First-principles data

At the DFT (PBEsol) level, Sc2AlGa3N6 (P2/m, no. 10) (remark: doubtful) shows a hole effective mass (harmonic mean over directions) of 0.601 m0.
According to DFT (PBE), PtSiCSn (P3m1, no. 156) (at 6 GPa) has an average volume per atom of 15.9 Å^3/atom.
According to r2SCAN meta-GGA, Cu2ScGaO4 (Imm2) (on the lattice of Cu2InGaO4) has a calculated E_gap of 1.60 eV.
At the r2SCAN meta-GGA level, TiNbO4 (Cmmm, no. 65) shows a density of states within about 0.2 eV of the Fermi energy of 0.555 states/eV per atom and a total energy with respect to the Pmn21 structure of 0.78 meV per atom.
According to GFN1-xTB (tight binding), Ge3C (P3m1, no. 156) has an average volume per atom of 18.6 Å^3/atom.
At the rSCAN level, ZnBe2N2 (P-3m1, no. 164) shows a calculated minimum vertical band gap of 4.100 eV.
According to DFT (PBEsol), Al2NP (R3m, no. 160) (+2% biaxial strain in the (11-20) plane, other dimensions held) has a strain energy of 10.00 meV per atom and a mean biaxial stress (tension positive) of 5.204 GPa.
According to DFT (PBE), HfTiN2O (Cm, no. 8) (+3.38% shear strain between [100] and [010]) (remark: doubtful: the cells may differ in a second way, such as a distortion that only some of them made, so their differences needn't come from the stated change) has an electron effective mass m* of 2.12 m0.
According to revPBE, AgCd (P-6m2, no. 187) has a Debye temperature (elastic) of 195.3 K.
At the vdW-DF-C09 level, Na2S (Pnma, no. 62) shows a calculated E_gap of 2.23 eV.
At the DFT-LDA level, NbReS4 (P-6m2, no. 187) shows an average volume per atom of 17.1 Å^3/atom.
At the r2SCAN+rVV10 level, Pd3Au3Sn2 (Amm2, no. 38) shows a calculated E_gap of 0.00 eV.